{"compound": "(10-10) TiCoGe surface", "space_group": "No. 186", "system": "10.3 Å film", "method": "DFT (r2SCAN)", "density of electronic states g(E) within roughly 0.2 eV on either side of the Fermi level [states/eV per atom]": 0.950}
{"compound": "(010) MnFe2Ni3 surface", "space_group": "No. 38", "system": "5.2 Å film", "method": "hybrid DFT (HSE06)", "density of electronic states g(E) within roughly 0.2 eV on either side of the Fermi level [states/eV per atom]": 0.233, "highest spin magnetic moment among all atomic sites [μB]": 4.194}
{"compound": "(101) Y3Rh2Ag surface", "space_group": "No. 123", "system": "9.7 Å film", "method": "MVS", "density of electronic states g(E) within roughly 0.2 eV on either side of the Fermi level [states/eV per atom]": 0.753}
{"compound": "(100) BaPd2Sn2 surface", "space_group": "No. 129", "system": "7.1 Å film", "method": "DFT (r2SCAN)", "density of electronic states g(E) within roughly 0.2 eV on either side of the Fermi level [states/eV per atom]": 0.717}
{"compound": "AuCu3", "space_group": "I4/mmm", "method": "DFT (PBEsol)", "density of electronic states g(E) within roughly 0.2 eV on either side of the Fermi level [states/eV per atom]": 0.287, "mean magnitude of the group velocity on the Fermi surface [10⁵ m/s]": 10.23}
{"compound": "Sc2NbZn", "space_group": "P4/mmm", "method": "N12", "density of electronic states g(E) within roughly 0.2 eV on either side of the Fermi level [states/eV per atom]": 0.955, "mean magnitude of the group velocity on the Fermi surface [10⁵ m/s]": 2.608}
{"compound": "(100) AuAg4In surface", "space_group": "No. 12", "system": "13.0 Å film", "method": "hybrid DFT (HSE06)", "density of electronic states g(E) within roughly 0.2 eV on either side of the Fermi level [states/eV per atom]": 0.237}
{"compound": "MgAgCu2", "system": "(100)-oriented slab, about 10 Å thick ({110} on the underlying tetragonal axes), with In for the outermost Ag", "method": "DFT (PBEsol)", "density of electronic states g(E) within roughly 0.2 eV on either side of the Fermi level [states/eV per atom]": 0.322}
{"compound": "(110) SrAuAg surface", "space_group": "No. 62", "system": "4.0 Å film", "method": "DFT (PBEsol)", "density of electronic states g(E) within roughly 0.2 eV on either side of the Fermi level [states/eV per atom]": 0.303}
{"compound": "(001) WCr surface", "space_group": "No. 129", "system": "12.0 Å film", "method": "DFT (LDA)", "density of electronic states g(E) within roughly 0.2 eV on either side of the Fermi level [states/eV per atom]": 1.059}
{"compound": "(10-11) RuNi2Cu2 surface", "space_group": "No. 166", "system": "6.6 Å film", "method": "r2SCAN+SOC", "density of electronic states g(E) within roughly 0.2 eV on either side of the Fermi level [states/eV per atom]": 1.166}
{"compound": "(0001) HfPd3 surface", "space_group": "No. 166", "system": "4.6 Å film", "method": "DFT (r2SCAN)", "density of electronic states g(E) within roughly 0.2 eV on either side of the Fermi level [states/eV per atom]": 0.556}
{"compound": "(110) Pt3Sn2 surface", "space_group": "No. 62", "system": "8.9 Å film", "method": "N12", "density of electronic states g(E) within roughly 0.2 eV on either side of the Fermi level [states/eV per atom]": 0.545}
{"compound": "CuIn3", "space_group": "No. 11", "method": "BEEF-vdW", "density of electronic states g(E) within roughly 0.2 eV on either side of the Fermi level [states/eV per atom]": 0.381}
{"compound": "V5Pd", "space_group": "C2/m", "system": "(100) surface, 13.3 Å film", "method": "r2SCAN+D3(BJ)", "density of electronic states g(E) within roughly 0.2 eV on either side of the Fermi level [states/eV per atom]": 0.927}
{"compound": "(10-10) Mg2MnNi3 surface", "space_group": "No. 194", "system": "4.2 Å film", "method": "PBEsol+SOC", "density of electronic states g(E) within roughly 0.2 eV on either side of the Fermi level [states/eV per atom]": 0.814, "highest spin magnetic moment among all atomic sites [μB]": 3.105, "maximum absolute local orbital moment [μB]": 0.029}
{"compound": "InAlNSb", "space_group": "P3m1", "system": "(11-20) surface, 5.8 Å film", "method": "DFT (PBEsol)", "density of electronic states g(E) within roughly 0.2 eV on either side of the Fermi level [states/eV per atom]": 0.114}
{"compound": "vanadium monoboride", "space_group": "No. 62", "method": "hybrid DFT (HSE06)", "density of electronic states g(E) within roughly 0.2 eV on either side of the Fermi level [states/eV per atom]": 0.195}
{"compound": "(101) Mg4AlSn surface", "space_group": "No. 123", "system": "3.9 Å film", "method": "MS-B86bl", "density of electronic states g(E) within roughly 0.2 eV on either side of the Fermi level [states/eV per atom]": 0.536}
{"compound": "(100) Ir2Si surface", "space_group": "No. 62", "system": "10.5 Å film", "method": "r2SCAN+SOC", "density of electronic states g(E) within roughly 0.2 eV on either side of the Fermi level [states/eV per atom]": 0.635}
{"compound": "La5P4S", "space_group": "I4/mmm", "system": "(100) surface, 8.4 Å film", "method": "DFT (PBEsol)", "remark": "doubtful", "density of electronic states g(E) within roughly 0.2 eV on either side of the Fermi level [states/eV per atom]": 0.347}
{"compound": "Ni2AsSe2", "space_group": "P63/mmc", "system": "sheet, 2 layers", "method": "DFT (r2SCAN)", "density of electronic states g(E) within roughly 0.2 eV on either side of the Fermi level [states/eV per atom]": 0.470}
{"compound": "AuCrTe2", "space_group": "No. 166", "method": "DFT (LDA)", "density of electronic states g(E) within roughly 0.2 eV on either side of the Fermi level [states/eV per atom]": 0.182, "mean magnitude of the group velocity on the Fermi surface [10⁵ m/s]": 3.414, "spin polarization P close to the Fermi level [%]": 76.89, "highest spin magnetic moment among all atomic sites [μB]": 3.054}
{"compound": "TiPt3", "system": "(100) film, about 8 Å thick, with Ir for the outermost Pt", "method": "DFT (PBEsol)", "density of electronic states g(E) within roughly 0.2 eV on either side of the Fermi level [states/eV per atom]": 0.902}
{"compound": "(001) IrGe4 surface", "space_group": "No. 68", "system": "8.5 Å film", "method": "DFT (r2SCAN)", "density of electronic states g(E) within roughly 0.2 eV on either side of the Fermi level [states/eV per atom]": 0.455}
{"compound": "(10-11) Y3Se2 surface", "space_group": "No. 167", "system": "8.5 Å film", "method": "HISS", "density of electronic states g(E) within roughly 0.2 eV on either side of the Fermi level [states/eV per atom]": 0.625}
{"compound": "(110) MgTiTa surface", "space_group": "No. 129", "system": "6.9 Å film", "method": "DFT (PBEsol)", "density of electronic states g(E) within roughly 0.2 eV on either side of the Fermi level [states/eV per atom]": 1.313}
{"compound": "Au2Ag3", "space_group": "Fdd2", "method": "HSEsol", "density of electronic states g(E) within roughly 0.2 eV on either side of the Fermi level [states/eV per atom]": 0.239}
{"compound": "(001) Sc2IrO6 surface", "space_group": "No. 136", "system": "9.3 Å film", "method": "DFT (PBEsol)", "density of electronic states g(E) within roughly 0.2 eV on either side of the Fermi level [states/eV per atom]": 0.762}
{"compound": "Hf2TaSi2", "space_group": "P4/mbm", "method": "r2SCAN+rVV10", "density of electronic states g(E) within roughly 0.2 eV on either side of the Fermi level [states/eV per atom]": 0.334}
{"compound": "(101) Mg4SnSb surface", "space_group": "No. 123", "system": "7.8 Å film", "method": "DFT (r2SCAN)", "density of electronic states g(E) within roughly 0.2 eV on either side of the Fermi level [states/eV per atom]": 0.190}
{"compound": "(10-10) Mg3ZnAl3 surface", "space_group": "No. 176", "system": "13.7 Å film", "method": "vdW-DF2", "density of electronic states g(E) within roughly 0.2 eV on either side of the Fermi level [states/eV per atom]": 0.383}